When the aqueous cleavage of the Si-N bond of Si(OH)3-NHSiH3 (a cluster model of silicon nitride) by H3PO4 with H3O⁺ (3 further explicit waters, etchant at 1 mol/L, its parts already together, associative path) is calculated with ωB97M-V/SMD//B3LYP-D4 (remark: this method missed its lab check), the ΔG of the reactant complex vs. separated reactants (25 °C) is 7.3 kJ mol⁻¹, the Gibbs free energy change at 25 °C from the separated reactants to transition state 1 (Si-O bond-forming step) is 32.1 kJ mol⁻¹, the Gibbs free energy change for forming the intermediate adduct from the separated reactants at 25 °C is -3.4 kJ mol⁻¹, the ΔG(isolated reactants → transition state 2) for cleavage of the Si–N bond at 25 °C is 9.7 kJ mol⁻¹ and the ΔGPC relative to isolated reactants (T = 25 °C) is -51.0 kJ mol⁻¹. We ran ωB97M-V/C-PCM//B3LYP-D4 on the aqueous cleavage of the Si-O bond of Si(OH)3-OH by NH3 (3 further explicit waters, etchant at 1 mol/L, associative path) (remark: this method missed its lab check) and found that its ΔG of the reactant complex vs. separated reactants (25 °C) is 8.3 kJ mol⁻¹, its Gibbs free energy change at 25 °C from the separated reactants to transition state 1 (Si-N bond-forming step) is 56.1 kJ mol⁻¹, its ΔG of the first intermediate (adduct) vs. separated reactants at 25 °C is 43.3 kJ mol⁻¹, its Gibbs energy ΔG of the 2nd intermediate (addition complex) relative to the infinitely separated reactants at 25 °C is 111.3 kJ mol⁻¹ and its ΔGPC relative to isolated reactants (T = 25 °C) is 51.1 kJ mol⁻¹. We ran LC-ωPBE-D3(BJ)/SMD//B3LYP-D4 on the hydrolysis of the Si–F bond in Si(SiH3)3–F (a cluster model of halogen-etched silicon) in aqueous solution (3 further explicit waters, in pure water, associative path) (remark: this method missed its lab check) and found that its ΔG of the reactant complex vs. separated reactants (25 °C) is 16.4 kJ mol⁻¹, its Gibbs free energy change for forming the intermediate adduct from the separated reactants at 25 °C is 70.5 kJ mol⁻¹, its free energy of the second transition state (Si–F bond breaking and 2 hydrogen transfers) with respect to the isolated reactants at 25 °C is 75.4 kJ mol⁻¹ and its ΔGPC relative to isolated reactants (T = 25 °C) is 22.7 kJ mol⁻¹. We ran r2SCAN-D4/SMD//B3LYP-D4 on the aqueous cleavage of the Ti-N bond of Ti(OH)3-NHTi(OH)3 (a cluster model of the oxidised surface of a nitride of Ti) by H2SO4 (3 further explicit waters, etchant at 1 mol/L, its parts already together, a path on which the metal first binds the new group) (remark: this method missed its lab check; includes the metal's uptake of water; the metal may hold too few waters; forms with a further bridge, which can be much lower, were left out) and found that its ΔG of the reactant complex vs. separated reactants (25 °C) is -62.6 kJ mol⁻¹, its Gibbs free energy change at 25 °C from the separated reactants to transition state 1 (Ti-O bond-forming step) is -54.9 kJ mol⁻¹, its ΔG for forming the first intermediate, with the bond unbroken and a new non-water ligand on the metal, from the separate reactants at 25 °C is -94.6 kJ mol⁻¹, its ΔG of TS2 vs. separated reactants (Ti–O formation, 25 °C) is -70.9 kJ mol⁻¹, its ΔG of the second intermediate vs. separated reactants (bond intact, new ligand other than H2O on the metal, 25 °C) is -96.8 kJ mol⁻¹ and its ΔGPC relative to isolated reactants (T = 25 °C) is -143.5 kJ mol⁻¹. We ran LC-ωPBE-D3(BJ)/SMD//B3LYP-D4 on Si-N bond breaking by HF(aq) in SiCN modeled as a Si(CH3)3-NHSiH3 cluster (3 further explicit waters, etchant at 1 mol/L, associative path) (remark: this method missed its lab check) and found that its ΔG of the reactant complex vs. separated reactants (25 °C) is 15.0 kJ mol⁻¹, its Gibbs free energy change at 25 °C from the separated reactants to transition state 1 (Si-F bond-forming step) is 39.9 kJ mol⁻¹, its Gibbs free energy change for forming the intermediate adduct from the separated reactants at 25 °C is 4.8 kJ mol⁻¹, its ΔG(isolated reactants → transition state 2) for cleavage of the Si–N bond at 25 °C is 6.6 kJ mol⁻¹ and its ΔGPC relative to isolated reactants (T = 25 °C) is -22.6 kJ mol⁻¹. When the aqueous cleavage of the Si-O bond of Si(OH)3-OAl(OH)3⁻ (a cluster model of a silicate of Al) by F⁻ (3 further explicit waters, etchant at 1 mol/L, associative path) is calculated with ωB97M-V/C-PCM//B3LYP-D4 (remark: this method missed its lab check; continuum solvation is poor at so high a charge; includes the metal's uptake of water; the metal may hold too few waters; forms with a further bridge, which can be much lower, were left out), the ΔG of the reactant complex vs. separated reactants (25 °C) is 11.5 kJ mol⁻¹, the Gibbs free energy change at 25 °C from the separated reactants to transition state 1 (Si-F bond-forming step) is 57.6 kJ mol⁻¹, the Gibbs free energy change for forming the intermediate adduct from the separated reactants at 25 °C is 55.9 kJ mol⁻¹, the free energy of the second transition state (Si–O bond breaking and 2 hydrogen transfers) with respect to the isolated reactants at 25 °C is 90.3 kJ mol⁻¹ and the ΔGPC relative to isolated reactants (T = 25 °C) is 51.4 kJ mol⁻¹. When the aqueous cleavage of the Si-O bond of Si(OH)2F-OSi(OH)3 (a cluster model of SiO2) by HF (3 further explicit waters, etchant at 1 mol/L, associative path) is calculated with PBE0-D3(BJ)/SMD//B3LYP-D4 (remark: this method missed its lab check), the ΔG of the reactant complex vs. separated reactants (25 °C) is 1.5 kJ mol⁻¹, the Gibbs free energy change at 25 °C from the separated reactants to transition state 1 (Si-F bond-forming step) is 35.2 kJ mol⁻¹, the ΔG of the first intermediate (adduct) vs. separated reactants at 25 °C is 15.7 kJ mol⁻¹, the relative Gibbs energy of TS2 (hydrogen transfer, 25 °C, separated reactants as zero) is 36.2 kJ mol⁻¹, the Gibbs energy ΔG of the 2nd intermediate (addition complex) relative to the infinitely separated reactants at 25 °C is 33.9 kJ mol⁻¹ and the ΔG(TS3, Si–O cleavage) vs. separated reactants at 25 °C is 42.0 kJ mol⁻¹. When the aqueous-phase oxidation of SiH2F-SiH3 (a model cluster for silicon) by HO2⁻ at the Si-Si bond (3 further explicit waters, etchant at 1 mol/L, multistep oxidation) is calculated with ωB97M-V/C-PCM//B3LYP-D4 (remark: this method missed its lab check), the ΔG of the reactant complex vs. separated reactants (25 °C) is 21.2 kJ mol⁻¹, the ΔG of the first intermediate (adduct) vs. separated reactants at 25 °C is 4.6 kJ mol⁻¹, the Gibbs energy of the second transition state relative to the separated reactants (Si-O forms and Si-O breaks, 25 °C) is 8.5 kJ/mol, the Gibbs energy ΔG of the 2nd intermediate (addition complex) relative to the infinitely separated reactants at 25 °C is -43.6 kJ mol⁻¹, the Gibbs energy of the third transition state relative to the separated reactants (Si-O forms, Si-Si breaks and O-O breaks, 25 °C) is -10.0 kJ/mol and the ΔGPC relative to isolated reactants (T = 25 °C) is -571.5 kJ mol⁻¹. We ran PBE0-D3(BJ)/SMD//B3LYP-D4 on Si-O bond breaking by H2SO4(aq) in SiO2 modeled as a Si(OSiH3)3-OH cluster (3 further explicit waters, etchant at 1 mol/L, its parts already together, associative path) (remark: this method missed its lab check) and found that its ΔG of the reactant complex vs. separated reactants (25 °C) is 18.7 kJ mol⁻¹, its activation free energy ΔG‡ from the isolated reactants to TS1 at 25 °C (H transfer with formation of the Si-O bond) is 80.0 kJ mol⁻¹, its Gibbs free energy change for forming the intermediate adduct from the separated reactants at 25 °C is 69.8 kJ mol⁻¹, its relative Gibbs energy of TS2 (Si-O cleavage and H transfer, 25 °C, separated reactants = 0) is 71.8 kJ mol⁻¹ and its ΔGPC relative to isolated reactants (T = 25 °C) is 17.4 kJ mol⁻¹. When Si–Si bond cleavage in the SiGe cluster model Si(GeH3)2(OH)-SiH3 by HF2⁻ in aqueous solution (3 further explicit waters, etchant at 1 mol/L, associative path) is calculated with ωB97M-V/C-PCM//B3LYP-D4 (remark: this method missed its lab check), the ΔG of the reactant complex vs. separated reactants (25 °C) is 21.8 kJ mol⁻¹, the ΔG‡(TS1) relative to separated reactants (Si–F formation + 2 H transfers, 25 °C) is 48.9 kJ mol⁻¹, the ΔG of the first intermediate (adduct) vs. separated reactants at 25 °C is 31.2 kJ mol⁻¹, the relative Gibbs energy of TS2 (Si-Si cleavage, 25 °C, separated reactants = 0) is 74.7 kJ mol⁻¹, the second-intermediate free energy referenced to the free reactants (bond broken, entering group bonded to the centre, 25 °C) is 68.7 kJ mol⁻¹ and the ΔGPC relative to isolated reactants (T = 25 °C) is -96.6 kJ mol⁻¹. We ran ωB97M-V/SMD//B3LYP-D4 on Si-O hydrolysis aided by H2PO4⁻ (aqueous, SiO2 modeled as the cluster Si(OSiH3)(OH)2-OSiH3) (3 further explicit waters, etchant at 1 mol/L, associative path) (remark: this method missed its lab check) and found that its ΔG of the reactant complex vs. separated reactants (25 °C) is 11.1 kJ mol⁻¹, its Gibbs free energy change at 25 °C from the separated reactants to transition state 1 (Si-O bond-forming step) is 57.4 kJ mol⁻¹, its ΔG of the first intermediate (adduct) vs. separated reactants at 25 °C is 47.1 kJ mol⁻¹, its Gibbs energy ΔG of the 2nd intermediate (addition complex) relative to the infinitely separated reactants at 25 °C is 55.7 kJ mol⁻¹, its Gibbs free energy of TS3 (Si-O bond cleavage and H transfer) relative to the separated reactants at 25 °C is 61.5 kJ mol⁻¹ and its ΔGPC relative to isolated reactants (T = 25 °C) is 26.5 kJ mol⁻¹. When the aqueous cleavage of the Si-H bond of SiH(SiH3)2-H (a cluster model of silicon) by water (helped by ethylenediamine) (3 further explicit waters, etchant at 1 mol/L, associative path) is calculated with ωB97M-V/SMD//B3LYP-D4 (remark: this method missed its lab check), the ΔG of the reactant complex vs. separated reactants (25 °C) is 28.2 kJ mol⁻¹, the Gibbs free energy change at 25 °C from the separated reactants to transition state 1 (Si-O bond-forming step) is 66.5 kJ mol⁻¹, the Gibbs free energy change for forming the intermediate adduct from the separated reactants at 25 °C is 58.4 kJ mol⁻¹, the Gibbs free energy ΔG at 25 °C of the second transition state, in which the Si–H bond breaks and hydrogen is transferred, referenced to infinitely separated reactants is 85.2 kJ mol⁻¹ and the ΔGPC relative to isolated reactants (T = 25 °C) is -33.6 kJ mol⁻¹. When the aqueous cleavage of the Si-O bond of Si(OH)3-OSiH3 (a cluster model of SiO2) by HF2⁻ (3 further explicit waters, etchant at 1 mol/L, associative path) is calculated with ωB97M-V/SMD//B3LYP-D4 (remark: this method missed its lab check), the ΔG of the reactant complex vs. separated reactants (25 °C) is 18.8 kJ mol⁻¹, the activation free energy ΔG‡ from the isolated reactants to TS1 at 25 °C (H transfer with formation of the Si-F bond) is 44.5 kJ mol⁻¹, the Gibbs free energy change for forming the intermediate adduct from the separated reactants at 25 °C is 29.7 kJ mol⁻¹, the relative Gibbs energy of TS2 (Si-O cleavage and H transfer, 25 °C, separated reactants = 0) is 39.1 kJ mol⁻¹ and the ΔGPC relative to isolated reactants (T = 25 °C) is 7.1 kJ mol⁻¹. When the oxidative attack of H2O2 on the Ge–Si bond of the GeH2(SiH3)–SiH3 cluster model of SiGe in water (3 further explicit waters, etchant at 1 mol/L, multistep oxidation) is calculated with r2SCAN-D4/SMD//B3LYP-D4 (remark: this method missed its lab check), the ΔG of the reactant complex vs. separated reactants (25 °C) is 29.3 kJ mol⁻¹, the ΔG (separated reactants → intermediate, bond uncleaved, T = 25 °C) is 85.3 kJ mol⁻¹, the Gibbs energy of the second transition state relative to the separated reactants (Ge-O forms, Ge-Si breaks, O-O breaks and 2 H transfers, 25 °C) is 87.9 kJ/mol and the ΔGPC relative to isolated reactants (T = 25 °C) is -388.9 kJ mol⁻¹. When hydrolytic cleavage of the gallium–phosphorus bond of the GaP model compound Ga(OH)2(H2O)-PH2 by H3O⁺ in aqueous acid (no further explicit waters, etchant at 1 mol/L, hydrolysis) is calculated with LC-ωPBE-D3(BJ)/SMD//B3LYP-D4 (remark: this method missed its lab check; includes the metal's uptake of water; the metal may hold too few waters; with so few waters the separated reactants lie too high, so the etchant seems too reactive), the ΔG of the reactant complex vs. separated reactants (25 °C) is -61.6 kJ mol⁻¹, the Gibbs energy of the first transition state relative to the separated reactants (2 H transfers, 25 °C) is 7.0 kJ/mol, the Gibbs free energy of the intermediate (bond intact, no new ligand other than water on the metal) relative to the separated reactants at 25 °C is -59.3 kJ mol⁻¹, the ΔG(isolated reactants → transition state 2) for cleavage of the Ga–P bond at 25 °C is -43.2 kJ mol⁻¹ and the ΔGPC relative to isolated reactants (T = 25 °C) is -50.0 kJ mol⁻¹. We ran r2SCAN-D4/SMD//B3LYP-D4 on GeH(GeH3)2-H oxidation at the Ge-H bond (Ge cluster model, oxidant: HO2⁻, solvent: water) (3 further explicit waters, etchant at 1 mol/L, one-step oxidation) (remark: this method missed its lab check) and found that its ΔG of the reactant complex vs. separated reactants (25 °C) is 19.6 kJ mol⁻¹, its ΔG‡ relative to separated reactants (Ge-O and H-O forming, Ge-H and O-O breaking, 25 °C) is 73.7 kJ mol⁻¹ and its ΔGPC relative to isolated reactants (T = 25 °C) is -335.2 kJ mol⁻¹.